DFT results

CoAl (cobalt monoaluminide) in Pm-3m, shear plane (110), shear direction [001], constant isotropic confining pressure 4 GPa, all other stresses relaxed, stress and strain zeroed after pressurization / r²SCAN (remark: run without spin, though a magnetic state lies lower at the highest stress) / Cauchy shear stress at 1.4% shear strain: 2.44 GPa / Cauchy shear stress at 3.5% shear strain: 6.05 GPa / Cauchy shear stress at 7% shear strain: 11.8 GPa / Cauchy shear stress at 10.5% shear strain: 16.7 GPa / Cauchy shear stress at 14% shear strain: 20.9 GPa / Cauchy shear stress at 17.5% shear strain: 24.0 GPa